Simulation summary

When Ga2AlN3 (Cmc21) is calculated with r2SCAN, the mass density is 5.22 g/cc, the signed distance to the hull of all other phases (positive above) is 1 meV per atom and the atomisation energy per atom is 4.92 eV atom⁻¹.